Calculated properties

crystal; system; theory; remark; result
S replacing Sc at the coincidence interface between Al₃Sc(111) and Ru(0001); 1 solute per 0.87 nm², 3:13 surface unit cell match, twist angle 16.1°, Ru strain 2.7% and 2.7%; PBEsol; "the same calculation in r2SCAN missed its lab check; an idealized interface, with no sites tried inside the Ru; the conductor would break within itself first"; ΔW_sep per solute atom (Rice-Wang), solute on the Ru fracture surface, negative for embrittlement -1.40 eV
sigma-5 (210)[001] symmetric tilt grain boundary in fcc Rh with P impurity; one segregated atom for every 0.81 nm² of boundary; r2SCAN; "only its sign was checked against measurements; the host has moments that may be an artifact"; "Δ(2γ_int) per solute atom in the Rice-Wang model, solute at its most stable site on either fracture surface (negative = embrittling) -0.74 eV; ΔW_sep per unit area with the solute on its preferred fracture surface, at the most stable site -0.15 J/m²"
interstitial C at the coincidence interface of B20 CoSi(001) with N-terminated TiN(111); interfacial solute density of one atom per 1.15 nm², 6:15 surface cells in coincidence at 0°, TiN side strained by 1.5% and -2.4%; r2SCAN; "this method missed its lab check; an idealized interface, with no sites tried inside the TiN; may not be fully relaxed; the host has moments that may be an artifact; the interface was relaxed in a higher electronic state"; "ΔW_sep per solute atom (Rice-Wang), solute on the TiN fracture surface, negative for embrittlement 0.12 eV; W_sep(segregated) − W_sep(clean) per unit area, solute on the TiN fracture surface 0.02 J/m²"
Cu substituting for W at the (112)[1-10] symmetric tilt grain boundary in C11b WSi2; one solute atom per 0.82 nm²; PBEsol; not checked against measurements; Δ(2γ_int) per solute atom in the Rice-Wang model, solute at its most stable site on either fracture surface (negative = embrittling) -2.09 eV
Al segregated at the Σ9 (114)[11̄0] symmetric tilt grain boundary in fcc Cu; one segregated atom for every 1.08 nm² of boundary; r2SCAN; only its sign was checked against measurements; "Δ(2γ_int) per solute atom in the Rice-Wang model, solute at its most stable site on either fracture surface (negative = embrittling) -0.08 eV; ΔW_sep per unit area with the solute on its preferred fracture surface, at the most stable site -0.01 J/m²"
Cl substituting for Ni at the coincidence interface of NiAl(110) with two sheets of graphene; one solute atom per 1.04 nm², matched at 9:20 surface cells, rotated by 30°, graphene strained by 0.8% and -1.2%; rev-vdW-DF2; "the same calculation in r2SCAN missed its lab check; an idealized interface, with no sites tried inside the graphene"; ΔW_sep per solute atom (Rice-Wang), solute on the NiAl fracture surface, negative for embrittlement -0.54 eV
S at the coincidence interface of Mo(110) with TiN(001); one solute atom per 0.84 nm², matched at 12:10 surface cells, rotated by 26.2°, TiN strained by -1.9% and -4.1%; RPBE; "the same calculation in r2SCAN missed its lab check; an idealized interface, with no sites tried inside the TiN; the fracture surfaces are metastable"; ΔW_sep per solute atom (Rice-Wang), solute on the TiN fracture surface, negative for embrittlement 0.83 eV
In at the Cu(111)/TaN(0001) coincidence interface with Ta-terminated WC-type TaN; interfacial solute density of one atom per 0.66 nm², 4:3 surface cells in coincidence at 30°, TaN side strained by -0.6% and -0.6%; PBEsol; "the same calculation in r2SCAN missed its lab check; an idealized interface, with no sites tried inside the TaN; the conductor would break within itself first"; ΔW_sep per solute atom (Rice-Wang), solute on the TaN fracture surface, negative for embrittlement -0.79 eV
Cl at the Rh(111)/TiN(001) coincidence interface; interfacial solute density of one atom per 1.00 nm², 16:11 surface cells in coincidence at 4.3°, TiN side strained by 2.4% and -0.8%; r2SCAN; "this method missed its lab check; an idealized interface, with no sites tried inside the TiN; the host has moments that may be an artifact"; "ΔW_sep per solute atom (Rice-Wang), solute on the Rh fracture surface, negative for embrittlement -3.30 eV; W_sep(segregated) − W_sep(clean), solute on the Rh free surface -0.53 J/m²"
Si-site Al at the (101) twin boundary in NiSi (MnP structure type); one segregated atom for every 1.01 nm² of boundary; PBEsol; "not checked against measurements; the fracture surfaces are metastable"; Δ(2γ_int) per solute atom in the Rice-Wang model, solute in the as-cleaved position (negative = embrittling) 0.07 eV
N segregated at the Σ9 (221)[11̄0] symmetric tilt grain boundary in fcc Ir; one segregated atom for every 0.89 nm² of boundary; RPBE; only its sign in r2SCAN was checked against measurements; Δ(2γ_int) per solute atom in the Rice-Wang model, solute at its most stable site on either fracture surface (negative = embrittling) -2.40 eV
interstitial B at the coincidence interface of tetragonal MoSi2(110) with Ta-terminated WC-type TaN(0001); one solute atom per 0.71 nm², matched at 4:9 surface cells, rotated by 0.1°, TaN strained by 2.8% and 2.5%; RPBE; "the same calculation in r2SCAN missed its lab check; an idealized interface, with no sites tried inside the TaN; the conductor would break within itself first"; ΔW_sep per solute atom (Rice-Wang), solute on the TaN fracture surface, negative for embrittlement -0.54 eV